With PBEsol (partly with r2SCAN force constants) + T-matrix and Boltzmann transport, we obtain for Y on Si's site in 3C-SiC (F-43m) (charge -1, no free-carrier scattering, 1e20 defects/cm³) (remark: the same calculation in r2SCAN missed its lab check on dopants that give free carriers; the defect's scattering is probably a little low; may not be converged in the phonon mesh; from a small supercell, whose images affect the defect strongly) a lattice thermal conductivity at 300 K with defect scattering from force-constant changes only of 229 W/m·K.